First-principles data

At the PET-MAD-S 1.6 (machine-learned potential) level, Hf₅C₂N₃ (I4/mmm, #139) shows a formation energy of -1.65 eV/atom.
According to PBE+D3(BJ), ilmenite-type ZnSnO3 (R-3) (remark: doubtful: it includes the strain energy of another functional's geometry) has a formation energy of -1.44 eV/atom.
In experiments on TiNi3 (P63/mmc), the formation enthalpy is -140 kJ/mol (DO24). According to MACE-MPA-0 (machine-learned potential), η-TiNi₃ has a formation energy of -0.47 eV/atom.
At the PET-MAD-S 1.6 (machine-learned potential) level, Zr2Rh2BiSb (R3m) shows a formation energy of -0.99 eV/atom.